First-principles data

formula	symmetry	method	result
La2Rh4AgSn3	P-4m2	r2SCAN	mean Bader charge on lanthanum atoms 1.62 e; mean Bader charge on rhodium atoms -0.90 e; mean Bader charge on silver atoms -0.24 e; mean Bader charge on tin atoms 0.21 e
V4Mo3Cr2	C2/m	r2SCAN	shortest V–Cr bond length 2.54 Å; shortest Mo–Cr bond length 2.57 Å; shortest V–Mo bond length 2.60 Å